DFT results

Within DFT-r2SCAN, MgNb2S4 (magnesium niobium sulfide) (Pnnm) (T/K = 300) is found to have a frequency below which phonons contribute 50% of κL in 100 nm grains of 118 cm-1 and a frequency below which phonons contribute 90% of κL in 100 nm grains of 176 cm-1.

Within r2SCAN+U, ordered Mg0.5Zn0.5MnO3 (R3) (T/K = 600) is found to have a frequency below which phonons contribute 50% of κL in 100 nm grains of 93 cm-1 and a frequency below which phonons contribute 90% of κL in 100 nm grains of 303 cm-1.